HfTaZrSi6 in P2, on the lattice of HfTaVSi6 | PBEsol | phonon-limited resistivity at 300 K 11.1 μΩ cm
NbRh2Cu in P4/mmm, tetragonal, on the lattice of ZrRh2Cu | r2SCAN | phonon-limited resistivity at 300 K 15.5 μΩ cm
Zr2NbMo3 in R-3m | r2SCAN | phonon-limited resistivity at 300 K 16.4 μΩ cm
Cu in Fm-3m | r2SCAN | phonon-limited resistivity at 300 K 1.7 μΩ cm; vs experimental value: resistivity 1.72 μΩ cm (OFHC copper)
MgAu2Al in Fm-3m, cubic | r2SCAN | phonon-limited resistivity at 300 K 10.2 μΩ cm
Ca2Pd2Si in Immm, on the lattice of La2Pd2Si | r2SCAN | phonon-limited resistivity at 300 K 27.3 μΩ cm
SrLiCu2 in R-3m | r2SCAN | phonon-limited resistivity at 300 K 11.7 μΩ cm
SrPt4In in F-43m, cubic | r2SCAN | phonon-limited resistivity at 300 K 30.1 μΩ cm